Simulation summary

## (11-20)-oriented ferroelectric lithium tantalate surface, 10.3 Å film
DFT (PBEsol) results
mean nearest-neighbour distance: 1.896 Å
film thickness measured between the outermost atomic centers: 9.675 Å
shortest interatomic contact: 1.794 Å

## (11-20)-oriented In$_2$GaAlN$_4$ surface (#156), 6.7 Å film
DFT (PBE) results
mean nearest-neighbour distance: 1.938 Å
film thickness measured between the outermost atomic centers: 5.424 Å
shortest interatomic contact: 1.813 Å

## (110)-oriented CsCl-type cobalt monosilicide surface, 9.8 Å film
DFT (PBE) results
mean nearest-neighbour distance: 2.351 Å
film thickness measured between the outermost atomic centers: 8.062 Å
shortest interatomic contact: 2.292 Å

## WMoSe$_4$ (#12), nanosheet, 1 layer
r2SCAN+rVV10 results
mean nearest-neighbour distance: 2.530 Å
z$_{max}$ − z$_{min}$ of the atomic positions: 3.329 Å
unit-cell edge length a: 3.306 Å
lattice parameter b: 5.728 Å

## (001)-oriented CoAl$_6$ surface (#71), 9.8 Å film
DFT (PBE) results
mean nearest-neighbour distance: 2.634 Å
film thickness measured between the outermost atomic centers: 8.218 Å
shortest interatomic contact: 2.490 Å

## (110)-oriented CsCl-type LiHg surface, 6.9 Å film
r2SCAN meta-GGA results
mean nearest-neighbour distance: 2.829 Å
film thickness measured between the outermost atomic centers: 4.839 Å
shortest interatomic contact: 2.805 Å

## HfSbCl (#156), nanosheet, 3 layers
PBE+D3(BJ) results
mean nearest-neighbour distance: 2.735 Å
z$_{max}$ − z$_{min}$ of the atomic positions: 19.30 Å
average interlayer spacing: 7.568 Å

## PtIn$_2$, film with its surfaces parallel to the (111) planes, about 15 Å thick, with Ga for the outermost In
DFT (PBEsol) results
mean nearest-neighbour distance: 2.710 Å
z$_{max}$ − z$_{min}$ of the atomic positions: 11.88 Å
separation between a replacement atom and the closest atom in the rest of the thin film: 2.642 Å

## HfSiO4 (P-421m), (100) surface, 9.0 Å film
r2SCAN meta-GGA results
mean nearest-neighbour distance: 1.728 Å
film thickness measured between the outermost atomic centers: 8.110 Å
shortest interatomic contact: 1.599 Å

## HfZrO$_4$ (HZO) (#4), (001) face, 15.7 Å film
DFT (PBEsol) results
mean nearest-neighbour distance: 2.035 Å
film thickness measured between the outermost atomic centers: 14.81 Å
shortest interatomic contact: 1.929 Å

## GeSSe (#156), nanosheet, 2 layers
PBE+D3(BJ) results
mean nearest-neighbour distance: 2.478 Å
z$_{max}$ − z$_{min}$ of the atomic positions: 8.858 Å
average interlayer spacing: 5.987 Å

## rock-salt LiCl (Fm-3m), (001) surface, 15.4 Å film
DFT (PBEsol) results
remark: doubtful
mean nearest-neighbour distance: 2.505 Å
film thickness measured between the outermost atomic centers: 12.84 Å
shortest interatomic contact: 2.439 Å